Computed values

Crystal & Theory & Remark & Surface reaction energy ΔE, each adsorbate in its own cell [eV] \\
\hline
elementary step Ru(cyclo[CCHCHCHCH])(ads) → Ru(ads) + cyclo[CCHCHCHCH](ads) on the Ru(0001) surface & r2SCAN+rVV10//rev-vdW-DF2 & this method puts whole depositions too far uphill & 0.51 \\